DFT results

## orthorhombic Pm2O2(CO3) in Cmcm
r²SCAN results
volume: 13.3 Å³ per atom

## tetragonal AuCl in I41/amd
HSE06 results
calculated band gap: 2.14 eV

## trigonal Ba3CoSn2O9 in P-3m1
r2SCAN+U results
calculated band gap: 0.64 eV

## hexagonal Ti6GeTe2 in P-62m
r²SCAN results
calculated band gap: 0.00 eV

## SrMg8Ga4 in I4/mmm
r²SCAN results
plasma frequency: 5.57 eV
rms Fermi velocity: 8.50 ×10⁵ m/s
resistivity times mean free path: 14.8 ×10⁻¹⁶ Ω m²
lowest plasma frequency: 4.45 eV
highest plasma frequency: 7.32 eV
resistivity times mean free path along best axis: 9.83 ×10⁻¹⁶ Ω m²

## orthorhombic Sc3RuZn2 in Cmmm
r²SCAN results
unscreened plasma energy of free electrons: 3.64 eV
least unscreened plasma energy over polarisations: 2.70 eV
lowest plasmon: 13.36 eV
sunlight absorbed by an opaque piece: 46 %
daylight through a 10 nm film: 25 %
width of hyperbolic range: 0.00 eV

## Mg3Ag4Al2 in C2/m
r²SCAN results
electrons per atom (filled shells, Ag 4d): 9.8
band centre from the Fermi level (filled shells, Ag 4d): -5.61 eV
electrons per atom (filled shells, Al 3p): 3.1
band centre from the Fermi level (filled shells, Al 3p): -3.20 eV

## T2-phase Nb5GeB2
r²SCAN results
reflectance (450 nm): 47 %
reflectance (550 nm): 52 %
reflectance (633 nm): 52 %
reflectance (650 nm): 53 %